Formula  Space group  System  Method  Remark  Result
gaseous InH2I⁺  -  doublet, cation of: dihydridoiodoindium  ωB97X-D3(BJ)  -  net atomic charge of indium in the Hirshfeld scheme 0.70 e; Hirshfeld charge on each H atom -0.05 e; net atomic charge of iodine in the Hirshfeld scheme 0.40 e; Hirshfeld ρs(In) 0.02; Hirshfeld spin density on each hydrogen atom 0.01; Hirshfeld ρs(I) 0.96
Si0.5Ge0.5(100)-(2×1), with one H on each dimer atom  -  etch step (*Ge)2(*SiH)GeH + H2O(g) → (*Ge)2(*SiH)Ge(OH) + H2(g) (H2O replacing H), 1.22 nm² cell  transition-state theory on rev-vdW-DF2//r2SCAN+rVV10  r2SCAN+rVV10 missed its lab check on barriers; one random arrangement of the alloy  log10 of the rate per vacant site in s⁻¹ for barrier crossing from the gas phase, 1 Torr and 25 °C -17.8; log10 of the rate per vacant site in s⁻¹ for barrier crossing from the gas phase, 1 Torr and 250 °C -9.1; log10 of the rate per vacant site in s⁻¹ for barrier crossing from the gas phase, 1 Torr and 600 °C -4.4; lg(k/s⁻¹) at 25 °C, reactant already adsorbed -11.6; lg(k/s⁻¹) at 250 °C, reactant already adsorbed -1.8
Zr3O  P6322  r2SCAN structure  HSE06 + Boltzmann transport with a constant mean free path  the same calculation in r2SCAN missed its lab check; so anisotropic that a polycrystal's value can lie far from the mean  apparent carrier conc. n_Hall at 295 K (from magnitude of avg. RH) 5.30 ×10²² cm⁻³; Hall mobility per nm of mean free path at 295 K 0.520 cm2/V·s
rutile germanium dioxide  P4_2/mnm  F-vacancy pair (F_O–V_Ge), charge -2, spin 1/2, about Cs symmetry, nucleus: O with 2 Ge at 1.91 Å, with the most spin  HSE06  -  p-projected spin magnetization within the atom's PAW sphere 0.715 electrons
decomposition of adsorbed SiH2N(C(CH3)(NCH3))(CH3) to adsorbed N,N'-dimethylacetamidinate and adsorbed SiH2 over Ru(0001)  -  Me-amd: N,N'-dimethylacetamidinate  rev-vdW-DF2  this method missed its lab check  reaction barrier measured from the adsorbed reactant 0.38 eV
W_2 supported on CH3-passivated Si(111), every top-layer Si atom capped by a single CH3  -  lowest form found, unreacted with the surface  r2SCAN+rVV10  this method missed its lab check  energy per atom above the bulk-metal reference 6.19 eV; per-atom atomization energy of the supported cluster, to free atoms and the bare surface 2.17 eV
C-type yttrium oxide  -  O-site S  r2SCAN with HSE06 band edges  an unsure finite-size correction; the host's gap may be too narrow  ε(6+/4+) − Ev 0.87 eV; Ec − ε(6+/4+) 4.79 eV; ε(4+/2+) − Ev 0.93 eV; Ec − ε(4+/2+) 4.72 eV
carbon  P6_3/mmc  graphitic structure, in shear on (0001) along [2-1-10], other stresses relaxed  r2SCAN+rVV10  not checked against measurements; so low a stress is rough, and there may be a later peak  engineering shear strain at peak shear stress 10.5 %